{"compound": "NH2/NH-terminated β-Si3N4(10-10) (4.5 NH2 nm⁻², 4.5 NH nm⁻²)", "system": "band of the Si-N stretch of NH2 bonded to Si (mixed with the motion of the slab's own bonds; one mode per cell) at the reacting site after the step N-H* + SiMe3(NMe2) → N-SiMe3* + HNMe2, 1.3 nm² surface cell", "method": "HSE06-D3(BJ)", "remark": "the product may have lower forms", "bond length averaged over the stretching bonds [Å]": 1.724}
{"compound": "bare Ir(111) surface", "system": "band of the C-H stretch of CH bonded to two C and Pt (2 modes per cell) at the reacting site after the step Pt(MeCp)Me3 → C9H15Pt* + H* (Pt(MeCp)Me3 dissociates at a C-H bond of the ring's methyl), 1.0 nm² surface cell", "method": "r²SCAN+rVV10", "remark": "the product may have lower forms", "bond length averaged over the stretching bonds [Å]": 1.082, "Cartesian force constant of the bonded pair projected onto the bond axis [eV/Å²]": 33.8}
{"compound": "θ_O = 0.5 ML on W(110), threefold hollow sites, (2×1)", "system": "band of the antisymmetric N-C stretch of CH3 bonded to N (mixed with the rock of CH3 bonded to N; one mode per cell) at the reacting site after the step SiMe3(NMe2) → SiMe3* + NMe2*, 1.1 nm² surface cell", "method": "r²SCAN+rVV10", "remark": "the product may have lower forms", "bond length averaged over the stretching bonds [Å]": 1.468, "Cartesian force constant of the bonded pair projected onto the bond axis [eV/Å²]": 17.4, "weight of the assigned motion in the band [%]": 49}
{"compound": "α-cristobalite SiO2(101) with 4.9 single silanols per nm²", "system": "band of the B-O stretch of OH bonded to B (mixed with the B-O stretch of O bonded to B and Si; one mode per cell) at the reacting site after the step B-O-H* + Hf(NMe2)4 → B-O-Hf(NMe2)3* + HNMe2 (earlier: BCl3 binds at O-H and loses Cl as HCl, then H2O replaces the grafted group's Cl with OH, releasing HCl (twice)), 1.6 nm² cell", "method": "r²SCAN+rVV10", "remark": "the product may have lower forms", "bond length averaged over the stretching bonds [Å]": 1.384, "Cartesian force constant of the bonded pair projected onto the bond axis [eV/Å²]": 25.9, "weight of the assigned motion in the band [%]": 50}
{"compound": "bare Mo(110)", "system": "band of the B-F stretch of F bonded to B (one mode per cell) at the reacting site before the step F* + BF2* → BF3 (earlier: BF3 dissociates at its bond to F), 1.1 nm² cell", "method": "rev-vdW-DF2", "bond length averaged over the stretching bonds [Å]": 1.336}
{"compound": "H/Si(001)-(2×1) (fully covered apart from the reacting sites)", "system": "band of the antisymmetric Si-C stretch of C bonded to four Si (mixed with the rock of SiH3 bonded to C; the lower in wavenumber of 2 such; 2 modes per cell) at the reacting site after the step Si2H6(g) → SiH3* + SiH3* (at the two atoms of one dimer (bare Si and bare C)), 2.4 nm² surface cell", "method": "r²SCAN+rVV10", "remark": "the product may have lower forms", "bond length averaged over the stretching bonds [Å]": 1.978, "Cartesian force constant of the bonded pair projected onto the bond axis [eV/Å²]": 6.6}
{"compound": "pristine α-Al2O3(0001)", "system": "band of the Hf-O stretch of O bonded to Al and Hf (mixed with the antisymmetric Al-O stretch of O bonded to three Al and Hf; Al-O stretch of O bonded to three Al and Hf; one mode per cell) at the reacting site after the step HfCl3* → HfCl2* + Cl* (earlier: HfCl4 dissociates at its bond to Cl), 1.4 nm² surface cell", "method": "r²SCAN+rVV10", "remark": "other bonds also changed, which the equation doesn't show; the product may have lower forms", "bond length averaged over the stretching bonds [Å]": 1.916, "Cartesian force constant of the bonded pair projected onto the bond axis [eV/Å²]": 22.1}
{"compound": "bare Al(111)", "system": "band of the Al-C stretch of C bonded to Al and O (one mode per cell) at the reacting site after the step Mo(CO)6 → Mo(CO)5* + CO*, 1.1 nm² cell", "method": "r²SCAN+rVV10", "remark": "the product may have lower forms", "bond length averaged over the stretching bonds [Å]": 2.014, "Cartesian force constant of the bonded pair projected onto the bond axis [eV/Å²]": 4.7}
{"compound": "a-InGaZnO4 terminated by OH at an areal density of 6.9 nm⁻²", "system": "band of the O-H stretch of weakly hydrogen-bonded OH bonded to two Zn (the lower in wavenumber of 2 such; one mode per cell) at the reacting site before the step O-MoO2Cl* + H2O → O-MoO2(OH)* + HCl (earlier: MoO2Cl2 binds at O-H and loses Cl as HCl), 1.2 nm² surface cell", "method": "rev-vdW-DF2", "remark": "one small patch, and a learned potential made the glass", "bond length averaged over the stretching bonds [Å]": 0.993}
{"compound": "H-passivated diamond(111) with a single H on each top-layer C", "system": "band of the C-H stretch of CH bonded to three C (the higher in wavenumber of 2 such; 3 modes per cell) at the reacting site after the step C-H* + Hf(NMe2)4 → C-Hf(NMe2)3* + HNMe2, 0.9 nm² surface cell", "method": "GGA-PBEsol", "remark": "the product may have lower forms", "bond length averaged over the stretching bonds [Å]": 1.113}
{"compound": "hydroxylated (001) face of monoclinic-phase ZrO2 with bridge-bonded OH at an areal density of 7.5 nm⁻²", "system": "band of the Hf-Cl stretch of Cl bonded to Hf (2 modes per cell) at the reacting site after the step O-H* + HfCl4 → O-HfCl3* + HCl, 1.1 nm² surface cell", "method": "rev-vdW-DF2", "remark": "the product may have lower forms", "bond length averaged over the stretching bonds [Å]": 2.401}
{"compound": "AlN(10-10) with NH2 and H coadsorbed one per site on all first-layer Al and N atoms respectively", "system": "band of the Al-N stretch of NH bonded to Al and Mo (mixed with the Mo-N stretch of NH bonded to Al and Mo; one mode per cell) at the reacting site after the step N-H* + MoO2Cl2 → N-MoO2Cl* + HCl, 0.9 nm² surface cell", "method": "GGA-PBEsol", "remark": "the product may have lower forms", "bond length averaged over the stretching bonds [Å]": 1.854}
{"compound": "pristine Ge(100) in the p(2×2) asymmetric-dimer structure", "system": "band of the symmetric C-H stretch of CH2 bonded to C and N (the higher in wavenumber of 2 such; 2 modes per cell) at the reacting site after the step Hf(NEtMe)4 → Hf(NEtMe)3* + NEtMe*, 1.3 nm² surface cell", "method": "GGA-PBEsol", "remark": "another conformer than in r2SCAN+rVV10; the product may have lower forms", "bond length averaged over the stretching bonds [Å]": 1.110}
{"compound": "La2O3(0001) (hexagonal, hydroxylated, 10.0 OH/nm²)", "system": "band of the Mo-O stretch of O bonded to three La and Mo (mixed with the symmetric La-O stretch of O bonded to three La and Mo; one mode per cell) at the reacting site after the step O-H* + MoO2Cl2 → O-MoO2Cl* + HCl, 1.2 nm² surface cell", "method": "r²SCAN+rVV10", "remark": "one of several forms of this termination; the product may have lower forms", "bond length averaged over the stretching bonds [Å]": 1.822, "Cartesian force constant of the bonded pair projected onto the bond axis [eV/Å²]": 23.4, "weight of the assigned motion in the band [%]": 54}
{"compound": "hydroxylated (001) face of monoclinic-phase HfO2 with bridge-bonded OH at an areal density of 7.6 nm⁻²", "system": "band of the Hf-O stretch of O bonded to three Hf (mixed with the antisymmetric Hf-O stretch of O bonded to three Hf; the lower in wavenumber of 2 such; one mode per cell) at the reacting site after the step O-H* + O-HfCl3* → (O)2HfCl2* + HCl (earlier: HfCl4 binds at O-H and loses Cl as HCl; one surface proton had also moved), 1.1 nm² surface cell", "method": "r²SCAN+rVV10", "remark": "the product may have lower forms", "bond length averaged over the stretching bonds [Å]": 2.157, "Cartesian force constant of the bonded pair projected onto the bond axis [eV/Å²]": 3.8}
{"compound": "bare InAs(110) surface with no adsorbates", "system": "band of the symmetric Mo-O stretch of O bonded to In and Mo (one mode per cell) at the reacting site after the step MoO2Cl2 → MoO2Cl* + Cl*, 1.6 nm² surface cell", "method": "GGA-PBEsol", "remark": "the product may have lower forms", "bond length averaged over the stretching bonds [Å]": 1.724}